compound  space group  case  method  d(Be–Se) of the most stretched bond at tensile strain ε = 27.5% [angstrom]
cubic BeSe  F-43m  stretched along [100], otherwise unconstrained  r²SCAN  2.409